Computed values

Q: What does DFT-r2SCAN give for tetragonal Sr₅Sn₃F in I4/mcm?
A: The energy of formation is -1.36 eV per atom.

Q: What does DFT-r2SCAN give for Y2Mg3Ag2 in C2/m?
A: The volume is 23.3 Å³ per atom.

Q: What does DFT-r2SCAN give for tetragonal Ag₂CuTeS₄ in I-4?
A: The field gradient Vzz (S) is 14.4 ×10²¹ V/m², the field gradient's asymmetry (S) is 0.09, the quadrupole coupling size (S) is 24.1 MHz and the highest NQR line (S) is 12.1 MHz.

Q: What does DFT-HSE06 give for tetragonal Rb₂TlZn₂F₇ in I4/mmm?
A: The calculated least direct gap is 5.84 eV, the calculated band gap with spin-orbit coupling is 5.39 eV and the calculated least direct gap with spin-orbit coupling is 5.60 eV.